First-principles data

When the (03-32) facet of LiMgAlH6 (space group P321, #150) is calculated with r2SCAN, the surface energy is 0.60 J/m2.